Computed values

At the PBEsol ΔSCF on r2SCAN+rVV10 geometries level, a Cl atom (bonded to Ta; Cl-Ta 2.34 Å) of intact adsorbed TaCl5 on Ir(111)-(2×2) with 0.25 ML of O in fcc sites (at a coverage of 0.98/nm²) (remark: not checked against measurements; at best metastable, as a reacted form is lower; a bond of the surface opens) shows a core-level Cl 2p3/2 binding-energy shift (relative to Cl bonded to Ta in gaseous TaCl5, 2.27 Å from its heavy neighbour, after adding the adsorbate-free surface's work function) of -2.91 eV.

At the r2SCAN ΔSCF on r2SCAN+rVV10 geometries level, a Cl atom (bonded to 3 Ru of the surface) of reacted ClF3 (split into Cl (on Ru) and 3 × F (on Ru)) on adsorbate-free Ru(0001) (at a coverage of 0.99/nm²) (remark: not checked against measurements; other products may be lower) shows a core-level Cl 2p3/2 binding-energy shift (relative to Cl bonded to 3 F in gaseous ClF3, after adding the adsorbate-free surface's work function) of -8.88 eV, an initial-state part of the Cl 2p3/2 shift (relative to Cl bonded to 3 F in gaseous ClF3, after adding the adsorbate-free surface's work function) of -4.83 eV and a final-state (screening) part of the Cl 2p3/2 shift (relative to Cl bonded to 3 F in gaseous ClF3, after adding the adsorbate-free surface's work function) of -4.05 eV.

At the r2SCAN ΔSCF on r2SCAN+rVV10 geometries level, a Cl atom (in Cl4W; bonded to W, and to Mo of the surface; one of 2 alike) of the adsorbed product of the step WCl5 → WCl4* + Cl* on bare Mo(110) (coverage 0.89 per nm²) (remark: not checked against measurements; the product may have lower forms) shows a core-level Cl 2p3/2 binding-energy shift (relative to Cl bonded to H in gaseous HCl, after adding the adsorbate-free surface's work function) of -3.72 eV, an initial-state part of the Cl 2p3/2 shift (relative to Cl bonded to H in gaseous HCl, after adding the adsorbate-free surface's work function) of 0.42 eV and a final-state (screening) part of the Cl 2p3/2 shift (relative to Cl bonded to H in gaseous HCl, after adding the adsorbate-free surface's work function) of -4.14 eV.

According to HSE06 ΔSCF on r2SCAN+rVV10 geometries, a Cl atom (bonded to Zr; one of 3 alike) of intact adsorbed ZrCl4 on amorphous Al2O3 with 7.2 F per nm² (coverage 0.90 per nm²) (remark: not checked against measurements; one small patch, and a learned potential made the glass; the surface is metastable, as it has a lower form; a bond of the surface opens) has a core-level Cl 2p3/2 binding-energy shift (relative to Cl bonded to Zr in gaseous ZrCl4) of -1.13 eV.

At the r2SCAN ΔSCF on r2SCAN+rVV10 geometries level, a Cl atom (in BCl; bonded to B) of the adsorbed product of the step O-H* + O-BCl2* → (O)2BCl* + HCl (earlier: BCl3 binds at O-H and loses Cl as HCl) on amorphous SiO₂ surface at a coverage of 4.1 OH per nm² (at a coverage of 0.69/nm²) (remark: not checked against measurements; one small patch, and a learned potential made the glass; the surface is metastable, as it has a lower form; the product may have lower forms) shows a core-level Cl 2p3/2 binding-energy shift (relative to Cl bonded to B in gaseous BCl3) of -1.08 eV, an initial-state part of the Cl 2p3/2 shift (relative to Cl bonded to B in gaseous BCl3) of -0.63 eV and a final-state (screening) part of the Cl 2p3/2 shift (relative to Cl bonded to B in gaseous BCl3) of -0.45 eV.

According to r2SCAN ΔSCF on r2SCAN+rVV10 geometries, a Cl atom (bonded to 2 Hf of the surface) of reacted Cl2 (split into Cl (on O) and Cl (on Hf)) on clean (-111) face of HfO₂ in the monoclinic phase (at a coverage of 0.76/nm²) (remark: not checked against measurements; other products may be lower) has a core-level Cl 2p3/2 binding-energy shift (relative to Cl bonded to Cl in gaseous Cl2) of -4.47 eV, an initial-state part of the Cl 2p3/2 shift (relative to Cl bonded to Cl in gaseous Cl2) of -2.38 eV and a final-state (screening) part of the Cl 2p3/2 shift (relative to Cl bonded to Cl in gaseous Cl2) of -2.09 eV.

At the r2SCAN ΔSCF on r2SCAN+rVV10 geometries level, a Cl atom (bonded to Hf; one of 4 alike) of intact adsorbed HfCl4 on Si(100)-(2×1):H with H–Si–Si–H dimers (at a coverage of 0.85/nm²) (remark: not checked against measurements) shows a core-level Cl 2p3/2 binding-energy shift (relative to Cl bonded to Hf in gaseous HfCl4) of -1.76 eV, an initial-state part of the Cl 2p3/2 shift (relative to Cl bonded to Hf in gaseous HfCl4) of -0.47 eV and a final-state (screening) part of the Cl 2p3/2 shift (relative to Cl bonded to Hf in gaseous HfCl4) of -1.29 eV.